Calculated properties

With LDA, we obtain for polar o-Hf₀.₅Zr₀.₅O₂ co-doped on the cation sublattice with Mg (6.25%) and Ta (12.5%) (zero stress, one Hf₁₃Zr₁₃Ta₄Mg₂O₆₄ special quasirandom structure (SQS)) (remark: not checked against measurements) a ⟨ε_∞⟩ of 5.36.

With r2SCAN, we obtain for (La, W) co-doped monoclinic ZrO₂ (P21/c) with 12.5% La and 6.25% W on the cation sites (zero stress, one Zr₂₆La₄W₂O₆₄ special quasirandom structure (SQS)) (remark: not checked against measurements; the monoclinic phase is strongly distorted) a ⟨ε_∞⟩ of 4.85.

Calculations on tetragonal (P42/nmc) Hf0.5Zr0.5O2 with Sc on 12.5% of the cation sites and Mo on 6.25% of the cation sites (stress-free, one quasi-random Hf13Zr13Sc4Mo2O64 cell) with LDA (remark: not checked against measurements) yield a ⟨ε_∞⟩ of 5.55.

Calculations on cation–anion co-doped tetragonal ZrO₂ (P42/nmc) with Al on 3.12% of cation sites and Cl on 1.56% of anion sites (zero stress, one Zr₃₁AlO₆₃Cl special quasirandom structure (SQS)) with PBEsol (remark: not checked against measurements) yield a ⟨ε_∞⟩ of 5.53.

With r2SCAN, we obtain for t-HfO₂:Tb (P42/nmc) with 18.8% Tb on the cation sublattice and 4.69% charge-compensating V_O on the O sublattice (zero stress, one Hf₂₆Tb₆O₆₁ special quasirandom structure (SQS)) (remark: not checked against measurements; the tetragonal cell is distorted, and is tetragonal only on average; nearer to cubic than to tetragonal) a ⟨ε_∞⟩ of 4.60.

With HSE06, we obtain for HfO₂ in the tetragonal P42/nmc phase with 6.25% yttrium and 6.25% phosphorus substitution on the cation sublattice (zero stress, one Hf₂₈Y₂P₂O₆₄ special quasirandom structure (SQS)) (remark: not checked against measurements; the tetragonal cell is distorted, and is tetragonal only on average) a ⟨ε_∞⟩ of 4.27.

With r2SCAN, we obtain for cation-anion co-doped m-Hf₀.₅Zr₀.₅O₂ (P21/c), Al on 6.25% of cation sites, H on 3.12% of anion sites (zero stress, one Hf₁₅Zr₁₅Al₂O₆₂H₂ special quasirandom structure (SQS)) (remark: not checked against measurements) a ⟨ε_∞⟩ of 4.63.

With LDA, we obtain for N/F anion-codoped Pca21 Hf₀.₅Zr₀.₅O₂, N on 3.12% and F on 3.12% of the anion sublattice (zero stress, one Hf₁₆Zr₁₆O₆₀N₂F₂ special quasirandom structure (SQS)) (remark: not checked against measurements) a ⟨ε_∞⟩ of 5.36.